First-principles data

BEEF-vdW on rescaled rev-vdW-DF2 geometries run on Nb in place of one Ru atom 1.3 Å below the Al-terminated RuAl(100) surface (remark: the same calculation in rev-vdW-DF2 missed its lab check on pure metals) finished: Nb-for-Ru substitution energy vs. solid niobium and ruthenium = 1.52 eV, segregation energy E_seg with respect to the same type of site at a depth of 4.3 Å (negative if this site is favoured) = 0.99 eV